Computed values

Compound	Symmetry	System	Method	ΔE_f [eV atom⁻¹]	measured
Pd15AgSn4	P4/mmm	-	r2SCAN meta-GGA	-0.40	-
MgSc2Te4	C2/m, no. 12	-	r²SCAN+rVV10	-1.32	-
RaInAlSe4	P4/nbm, no. 125	-	r²SCAN+rVV10	-1.35	-
Ba8Cr7SbF40	P1, no. 1	-	r²SCAN+U	-3.56	-
ordered Mg0.5Zn0.5Se	I-42d, no. 122	-	HSE06 hybrid DFT	-1.13	-
La2CoSb4	P-4m2, no. 115	-	r2SCAN meta-GGA	-0.85	-
Sr2Zn3	Immm, no. 71	-	r2SCAN meta-GGA	-0.24	-
Nb2Cu	Fmmm, no. 69	-	r2SCAN meta-GGA	0.03	-
Sr3(BO3)P	P63/mmc, no. 194	-	r2SCAN meta-GGA	-2.57	-
Ca3Au2Cd3	P-62m, no. 189	-	r2SCAN meta-GGA	-0.57	-
chalcopyrite copper gallium ditelluride	I-42d, no. 122	non-spin-polarized	r²SCAN+rVV10	-0.32	CuGaTe2 (I-42d): formation enthalpy -168.2 kJ/mol
novgorodovaite (Ca2(C2O4)Cl2·2H2O)	-	-	r2SCAN meta-GGA	-1.80	-
tetrarooseveltite (bismuth orthoarsenate)	-	-	r2SCAN meta-GGA	-1.43	BiAsO4 (phase not stated): formation enthalpy -795.21 kJ/mol (298.15 K)
Ga7SbSi8O28	P1, no. 1	-	r2SCAN meta-GGA	-2.50	-
Y2C (yttrium hypocarbide)	R-3m, no. 166	-	DFT-LDA	-0.33	-
HfNbC2	R-3m, no. 166	-	DFT (PBEsol)	-0.83	-
LaTe2 (lanthanum ditelluride)	C2/m, no. 12	-	r2SCAN meta-GGA	-1.54	-
ZrIrSi	Pnma, no. 62	-	r²SCAN+rVV10	-1.20	-
Li3Bi5(PO4)6	R3, no. 146	-	HSE06 hybrid DFT	-2.02	-
Rb2Bi3	Fmmm	-	r²SCAN+rVV10	-0.38	-
CaNb4O6	P4/mmm, no. 123	-	HSE06 hybrid DFT	-2.45	-
Li2In2SiS6	Cc, no. 9	-	r2SCAN meta-GGA	-1.04	-
MgRhSb	F-43m, no. 216	-	r2SCAN meta-GGA	-0.57	-
BaAg2GeS4	I-42m, no. 121	-	r²SCAN+rVV10	-0.93	-
NbMnGe	P-62m, no. 189	-	r2SCAN meta-GGA	-0.44	-
Bi2SeS2	Pnma, no. 62	-	rev-vdW-DF2	-0.40	-
ordered Cd0.8Zn0.2Se	R3m, no. 160	-	r2SCAN meta-GGA	-0.77	-
CdRe2O8 (cadmium perrhenate)	P-3m1, no. 164	-	r2SCAN meta-GGA	-1.71	-
CaMg3	Fm-3m, no. 225	-	r2SCAN meta-GGA	-0.05	-
Ca2CuO2Cl2 (CCOC)	I4/mmm, no. 139	-	r2SCAN meta-GGA	-2.34	-
α-BaAl2Ge2	-	-	r2SCAN meta-GGA	-0.49	-
NdPt3	Pm-3m, no. 221	-	DFT (PBEsol)	-0.81	-